Calculated properties

[OFR2] monoclinic C₆H₈N₂O₂ (P2₁/c, No. 14), at 8 GPa: computed VBM–CBM gap = 1.88 eV
[hybrid DFT (HSE06)] MoTiSSe3 (Pm), on the lattice of HfTiSSe3: computed VBM–CBM gap = 0.00 eV
[DFT (r2SCAN)] tetragonal Ga₆InP₇ (I4̄m2, No. 119), +1% biaxial strain in the (110) plane: computed VBM–CBM gap = 1.68 eV
[GLLB-SC] trigonal ordered In₀.₁₂₅Ga₀.₃₇₅Al₀.₅N (P3m1, No. 156), +2.25% uniaxial strain along [0001]: computed VBM–CBM gap = 2.33 eV
[DFT (r2SCAN)] orthorhombic Co₂NiPt (Pmma, No. 51), at 2 GPa: computed VBM–CBM gap = 0.00 eV
[DFT (r2SCAN)] Ga2Al3BAs6 (Cm), -1.2% biaxial strain in the (010) plane: computed VBM–CBM gap = 0.83 eV
[HSE06+D3] trigonal As₅BiSe₆Te₃ (P3m1, No. 156), on the lattice of BiSb5Se6Te3: computed VBM–CBM gap = 0.49 eV
[DFT (r2SCAN)] tetragonal GaMg₃Y₄ (P4/mmm, No. 123): computed VBM–CBM gap = 0.00 eV
[hybrid DFT (HSE06)] ScLiO2 (P63/mmc): computed VBM–CBM gap = 5.32 eV
[DFT (r2SCAN)] rhombohedral Fe₃O₈SbZn₂ (R3̄m, No. 166): computed VBM–CBM gap = 0.00 eV
[DFT-PBEsol] alpha-cesium lead chloride: computed VBM–CBM gap = 1.83 eV
[PBEsol0] rhombohedral S₈Sn₃Ti (R3̄m, No. 166), +1% biaxial strain in the (11-20) plane: computed VBM–CBM gap = 2.02 eV
[MN12-SX] tetragonal cadmium germanium arsenide (P4̄m2, No. 115): computed VBM–CBM gap = 0.00 eV [lab value: CdGeAs2 (phase not stated): band gap = 0.53 eV (crystalline state, from electrical measurements)]
[hybrid DFT (HSE06)] cubic CdIr₇ (Fm3̄m, No. 225): computed VBM–CBM gap = 0.00 eV
[DFT-PBEsol] trigonal Ba₂SrTe₃ (P3̄m1, No. 164), on the lattice of SrPb2Te3: computed VBM–CBM gap = 1.04 eV
[HISS] hexagonal Co₃GeTi₂ (P6₃/mmc, No. 194): computed VBM–CBM gap = 0.00 eV
[SCAN] IrRh5Al8 (P2/m), +1.5% biaxial strain in the (001) plane: computed VBM–CBM gap = 0.00 eV
[rVV10] CH5NSe2 (Pc), at 4 GPa: computed VBM–CBM gap = 0.48 eV
[hybrid DFT (HSE06)] tetragonal Au₂CuTa (P4/mmm, No. 123): computed VBM–CBM gap = 0.00 eV
[HSE06+D3] orthorhombic AlClSe (Pmmn, No. 59), at 1 GPa (remark: doubtful: two programs disagree under rev-vdW-DF2): computed VBM–CBM gap = 2.05 eV
[hybrid DFT (HSE06)] orthorhombic HgS₂Sn (Amm2, No. 38): computed VBM–CBM gap = 0.00 eV
[DFT-PBEsol] triclinic HgTe₃Zn₂ (P1, No. 1), -1.2% uniaxial strain along [001]: computed VBM–CBM gap = 0.21 eV
[hybrid DFT (HSE06)] trigonal CsF₆ScZn (P312, No. 149): computed VBM–CBM gap = 7.92 eV
[DD-r2SCANH] tetragonal ordered NaO₄I₀.₅Br₀.₅ (I4̄m2, No. 119): computed VBM–CBM gap = 6.66 eV